Calculated properties

ordered ZnS0.5Se0.5 [P-4m2, tetragonal]
functional: DFT-HSE06
theoretical VBM–CBM gap: 2.8 eV

CoSrO6Br [P312, trigonal], keeping the SrCoO6I lattice
functional: MS2
theoretical VBM–CBM gap: 1.2 eV

Zn2CaSr3N3Cl3 [Cm, monoclinic]
functional: DFT-PBEsol
theoretical VBM–CBM gap: 1.7 eV

Ga2SrSe2Te2 [Cccm, orthorhombic]
functional: rev-vdW-DF2
theoretical VBM–CBM gap: 1.0 eV

WPtAg [P4/nmm]
functional: vdW-DF3-opt1
theoretical VBM–CBM gap: 0.0 eV

Ga2BN2P [Imm2, orthorhombic], uniaxial strain ε = +1% along [001]
functional: GLLB-SC
theoretical VBM–CBM gap: 2.0 eV

ordered Mg0.5Zn0.5KH3 [Fm-3m, cubic]
functional: DFT-r2SCAN
theoretical VBM–CBM gap: 0.9 eV

BaCaNb2B8 [Immm]
functional: DFT (LDA)
theoretical VBM–CBM gap: 0.0 eV

NaCs2At3 [P-3m1, trigonal]
functional: DFT-PBEsol
theoretical VBM–CBM gap: 2.8 eV

Y3MoRu4 [P4/mmm]
functional: DFT-r2SCAN
theoretical VBM–CBM gap: 0.0 eV

AuAgZr [I4mm, tetragonal]
functional: DFT-HSE06
theoretical VBM–CBM gap: 0.0 eV

mercury(II) fluoride [Pnma, orthorhombic], uniaxial [100] strain of +3%, laterally clamped
functional: DFT-r2SCAN
theoretical VBM–CBM gap: 1.3 eV

NiAs-type magnesia [P63/mmc, hexagonal]
functional: DFT-HSE06
theoretical VBM–CBM gap: 6.2 eV
lab value: MgO (rock-salt, Fm-3m): band gap = 8.0 eV (approximate value)

CdLiRbO2 [C2/m, monoclinic], +3% biaxial strain parallel to (001)
functional: DFT-PBEsol
theoretical VBM–CBM gap: 1.2 eV

thallium hexafluoroantimonate [R-3, rhombohedral]
functional: MS-B86bl
theoretical VBM–CBM gap: 5.3 eV

K2MnCl4Br2 [I4/mmm], -1.2% biaxial strain in the (001) plane
functional: PBEsol+DMFT
theoretical VBM–CBM gap: 1.5 eV

Zn6TaSc2 [P6/mmm, hexagonal]
functional: DFT-HSE06
theoretical VBM–CBM gap: 0.0 eV

Zn5MgS2Te4 [Cm, monoclinic]
functional: PBEsol+U
theoretical VBM–CBM gap: 1.3 eV

orthorhombic zinc germanium nitride
functional: revPBE0
theoretical VBM–CBM gap: 4.0 eV
lab value: band gap = 3.3 eV (orthorhombic)

Tl3H2F [I4/mmm, tetragonal]
functional: evGW0@r2SCAN
theoretical VBM–CBM gap: 1.0 eV

CaRuPtSi2 [I-4m2]
functional: HSE12
theoretical VBM–CBM gap: 0.0 eV

Al2In4AsSb5 [P3m1, trigonal]
functional: HSE12s
theoretical VBM–CBM gap: 0.3 eV

Sc2Co5NiB4 [Cmmm]
functional: DFT-HSE06
theoretical VBM–CBM gap: 0.0 eV

GaIn2Te3 [P-3m1, trigonal], -1% biaxial strain parallel to (0001)
functional: DFT-HSE06
theoretical VBM–CBM gap: 0.0 eV